First-principles data

formula	symmetry	method	remark	result
hexagonal AcCl₃ (101̄0)/tetragonal TeO₂ (100)	-	r²SCAN+rVV10 with HSE06 band edges	-	VBM of the film relative to the substrate -0.203 eV; CBM of the film relative to the substrate 1.95 eV
hexagonal Ru (0001)/α-CaF₂ (111) contact	-	r²SCAN+rVV10 with HSE06 band edges	this method failed a lab check: a barrier's change between two metals on one substrate	Schottky barrier Φn 3.38 eV; Schottky barrier Φp 6.12 eV
CTeY₂	P6₃/mmc	r²SCAN+rVV10	-	net magnetic moment μ 0.00 μB per atom
TiAl(101) on BeAl2O4(100) (olivine structure)	-	r²SCAN+rVV10	-	interfacial distance 2.05 Å
In0.25Ga0.75As0.75Sb0.25/Al0.5625Ga0.4375As0.25Sb0.75 on InP(001)	-	HSE06 + spin-orbit coupling	-	CBM of the second layer relative to the first layer 0.764 eV; VBM of the first layer relative to the second layer -0.108 eV; computed Eg(first layer) 0.534 eV; computed Eg(second layer) 1.19 eV
tetragonal Ga₂AsP (100) [zincblende (110)]/tetragonal Pb₂ZrTiO₆ (110) [perovskite (100)]	-	r²SCAN+rVV10 with HSE06 band edges	-	VBM of the film relative to the substrate 1.86 eV
Pnma HfSi(001) on Fd-3m C(110), fit 2	-	r²SCAN+rVV10	-	d_min (film–substrate) 1.90 Å
trigonal Te (101̄0)/pyrochlore-type La₂Zr₂O₇ (110)	-	r²SCAN+rVV10 with HSE06 band edges	-	VBM of the film relative to the substrate 2.04 eV; CBM of the film relative to the substrate -3.09 eV
cubic ZnGa₂O₄ (100)/cubic SrZrO₃ (100)	-	r²SCAN+rVV10 with HSE06 band edges	-	VBM of the film relative to the substrate -1.69 eV; CBM of the film relative to the substrate -2.12 eV
cubic KZnF₃ (100)/spinel ZnCr₂O₄ (100)	-	r²SCAN+rVV10 with HSE06 band edges	-	VBM of the film relative to the substrate -2.55 eV; CBM of the film relative to the substrate -0.432 eV
hexagonal close-packed Os (101̄1)/hexagonal GaN (101̄0) contact	-	r²SCAN+rVV10 with HSE06 band edges	this method failed a lab check: a barrier's change between two metals on one substrate	Schottky barrier Φn 1.18 eV; Schottky barrier Φp 2.02 eV
ML SnS₂ supported on Cd (0001)	-	r²SCAN+rVV10 with HSE06 band edges	this method failed a lab check: a barrier's change between two contacts, against spectra	Schottky barrier Φn 0.120 eV; Schottky barrier Φp 2.34 eV
CaNi/amorphous SiO₂ stack	-	r²SCAN with HSE06 band edges	a learned potential made the glass; doubtful	Schottky barrier Φp 6.10 eV
face-centered cubic Pt (111)/monoclinic HgCdO₂ (111̄) interface	-	r²SCAN+rVV10	-	d_min (film–substrate) 2.07 Å; dipole potential step across the interface 1.08 eV
B1 MgO (100)/orthorhombic BaZnOS (010) interface	-	r²SCAN+rVV10	-	interfacial work of separation 0.358 J/m^2; d_min (film–substrate) 2.81 Å; dipole potential step across the interface -0.208 eV
Ir(001) on KTaO3(110) (cubic perovskite structure)	-	r²SCAN+rVV10	-	interfacial distance 1.92 Å